Computed values

AuNiTe$_4$ (P2/m), Al-for-Au substitution (Al$_\text{Au}$), 1 out of 4 by MACE-MPA-0 (machine-learned potential) => substitutional energy -0.40 eV
O$_6$RuSr$_2$Zn (C2/m), K-for-Sr substitution (K$_\text{Sr}$), 1 out of 8 by r2SCAN (remark: doubtful: two programs disagree under PBEsol) => substitutional energy 4.25 eV
Hg$_3$MgTe$_6$Zn$_2$ (P3m1), Ga-for-Hg substitution (Ga$_\text{Hg}$) (site 1 of 3), 1 out of 9 by PBEsol (remark: doubtful) => substitutional energy 0.17 eV
2H-NbS$_2$ (P6$_3$/mmc), Sb-for-Nb substitution (Sb$_\text{Nb}$), 1 out of 8 by rVV10 => substitutional energy 4.15 eV
Br$_2$Cl$_4$Rb$_2$V (I4/mmm), Sr-for-Rb substitution (Sr$_\text{Rb}$), 1 out of 8 by MACE-MPA-0 (machine-learned potential) => substitutional energy -2.51 eV
L10 NiFe (P4/mmm), In substituting for Fe, 1 in 16 by PBEsol => substitutional energy 0.56 eV
Sc2Rh4Pt2B (I4/mmm), Cl substituting for B, 1 in 4 by HSE06 => substitutional energy 4.83 eV
Bi$_4$GeSTe$_6$ (P$\bar{3}$m1), Sn-for-Bi substitution (Sn$_\text{Bi}$) (next to 6 Te), 1 out of 12 by r2SCAN+rVV10 => substitutional energy 0.21 eV
Zr2Pt2AlBi (Fdd2), point defect Au_Pt, 1-in-8 replacement by PBEsol => substitutional energy 1.92 eV
rock-salt InP (Fm$\bar{3}$m), As-for-P substitution (As$_\text{P}$), 1 out of 27 by GAM => substitutional energy -0.23 eV
Cd2SeTe (P3m1), Bi substituting for Cd (next to 1 Se and 3 Te), 1 in 16 by MACE-MPA-0+D3(BJ) (machine-learned potential) => substitutional energy 1.52 eV
Si$_6$TaTi$_2$ (C222), vanadium-for-Ta substitution, 1 out of 4 by SevenNet-l3i5 (machine-learned potential) => substitutional energy 0.16 eV
chalcopyrite AgInS2 (I-42d), Ti substituting for In, 1 in 10 by HSE06 (remark: doubtful: it includes the strain energy of another functional's geometry) => substitutional energy -1.54 eV
Cd$_3$Hg$_3$S$_4$Te$_2$ (P3m1), I-for-Te substitution (I$_\text{Te}$) (site 1 of 2), 1 out of 6 by r2SCAN+D4 (remark: doubtful) => substitutional energy -0.14 eV
In$_3$Ni$_2$ (P$\bar{3}$m1), Na-for-Ni substitution (Na$_\text{Ni}$), 1 out of 12 by HSE06 => substitutional energy 1.81 eV
CsCl-type InRh (Pm$\bar{3}$m), Sb-for-Rh substitution (Sb$_\text{Rh}$), 1 out of 16 by r2SCAN => substitutional energy 3.57 eV
Ca3LaTi4O12 (Pm), S substituting for O (site 4 of 8), 1 in 24 by PBEsol => substitutional energy 4.43 eV
orthorhombic perovskite HfO$_3$Sr (Pnma), K-for-Sr substitution (K$_\text{Sr}$), 1 out of 8 by PBEsol => substitutional energy 4.66 eV
SnSi3CGe3 (Amm2), In substituting for Si (4-fold site), 1 in 12 by LDA (remark: doubtful: it includes the strain energy of another functional's geometry) => substitutional energy -0.84 eV
HfS$_6$Zr$_3$ (C2/m), Se-for-S substitution (Se$_\text{S}$) (site 2 of 2), 1 out of 18 by r2SCAN+SOC (remark: doubtful: it includes the strain energy of another functional's geometry) => substitutional energy 0.44 eV
Ni$_7$Ti$_5$ (P$\bar{3}$m1), Pd-for-Ni substitution (Pd$_\text{Ni}$) (12-fold site), 1 out of 21 by r2SCAN+rVV10 (remark: doubtful: it includes the strain energy of another functional's geometry) => substitutional energy 0.09 eV
Pt$_2$Te$_3$ (R$\bar{3}$m), Ni-for-Pt substitution (Ni$_\text{Pt}$) (next to 6 Te), 1 out of 16 by PBEsol => substitutional energy 0.62 eV
HfSe$_3$Sn (P$\bar{1}$), Ta-for-Hf substitution (Ta$_\text{Hf}$), 1 out of 6 by r2SCAN+rVV10 => substitutional energy 2.54 eV
Ga$_2$SnTi$_5$ (Fmmm), Al-for-Sn substitution (Al$_\text{Sn}$), 1 out of 4 by SevenNet-l3i5 (machine-learned potential) => substitutional energy 0.20 eV
CdO (P3m1), Al-for-Cd substitution (Al$_\text{Cd}$) (site 2 of 6), 1 out of 24 by r2SCAN+D3(BJ) => substitutional energy -4.91 eV
GaInS$_2$ (I4/mcm), Cd-for-Ga substitution (Cd$_\text{Ga}$), 1 out of 8 by r2SCAN => substitutional energy 1.15 eV
MgYPd5P2 (P4/mmm), Ni substituting for Pd (14-fold site), 1 in 20 by PBEsol => substitutional energy 0.94 eV
AgAl$_4$Pd$_3$Y$_2$ (C222), Pt-for-Pd substitution (Pt$_\text{Pd}$) (4-fold site), 1 out of 9 by r2SCAN+SOC (remark: doubtful: it includes the strain energy of another functional's geometry) => substitutional energy -0.57 eV
CdSe$_4$Sn$_3$ (P4/mmm), Bi-for-Sn substitution (Bi$_\text{Sn}$) (site 2 of 2), 1 out of 12 by r2SCAN => substitutional energy 0.53 eV
Co$_2$GaSc$_3$ (P4/mmm), Mn-for-Co substitution (Mn$_\text{Co}$), 1 out of 8 by PBEsol => substitutional energy 0.97 eV
Al$_2$GaN$_4$Y (Pm), Zn-for-Ga substitution (Zn$_\text{Ga}$), 1 out of 4 by PET-OMat-S (machine-learned potential) => substitutional energy 1.84 eV
Ca$_2$Ge$_3$Pt (P6/mmm), Ga-for-Ge substitution (Ga$_\text{Ge}$), 1 out of 12 by PBEsol => substitutional energy 0.18 eV